Crystal	Symmetry	experiment	Theory	Remark	ΔEf [eV atom⁻¹]
HfVSi	P4/nmm	-	r2SCAN meta-GGA	-	-0.78
Cd2ICl3	Cm	-	r2SCAN+rVV10	-	-1.29
Ti2TaPd3Ge3	Amm2	-	PET-OMAD-S (machine-learned potential)	-	-0.66
InAlSSe	Pm	-	rVV10	-	-0.69
Rb2ThSnS4	P2/m	-	PET-MAD-S 1.6 (machine-learned potential)	-	-1.59
ScBiO3	R-3	-	SCAN	doubtful: it includes the strain energy of another functional's geometry	-2.50
Cd2Sn2S3Se	R3m	-	DFT (PBEsol)	-	-0.50
Cd2Zn3S4Se	R3m	-	r2SCAN+SOC	-	-0.88
AuSb	P21/m	-	PET-OMat-S (machine-learned potential)	-	-0.04
ordered CGe0.6Si0.4	R3m	-	AM05	doubtful: it includes the strain energy of another functional's geometry	0.47
Cu3Ti	Fm-3m	-	r2SCAN-L	-	-0.05
LiRh2Sn	Fm-3m	-	r2SCAN meta-GGA	-	-0.59
Cd3Ag	Cmmm	Cd3Ag (P63/mmc): formation enthalpy -20 kJ/mol (298 K)	HSE06 hybrid DFT	-	-0.03
CsAlC2S6	R-3	-	HSE06 hybrid DFT	-	-0.28
TiPt2Ni	I4/mmm	-	SevenNet-l3i5 (machine-learned potential)	-	-0.78
Nb3W3Mo3Mn2Fe	Imm2	-	DFT (PBEsol)	-	-0.02